DFT results

BaBi2V4O16 (P-3, trigonal), (0001) slab
functional: band alignment in G0W0 (on r2SCAN's bands)
G0W0 ionization potential: 10.55 eV
G0W0 electron affinity of the most stable surface: 7.30 eV